First-principles data

BaIrPdO₆ [P312, trigonal], (0001) in-plane biaxial strain of -0.8% by hybrid DFT (HSE06) → magnetization M 0.33 μB/atom
BaMn₂PAs [I4mm, tetragonal] by WC → magnetization M 0.60 μB/atom
NbRhCo₄ [F-43m, cubic] by DFT (LDA) → magnetization M 0.86 μB/atom
CoCu₂ [C2/m, monoclinic] by DFT (LDA) → magnetization M 0.51 μB/atom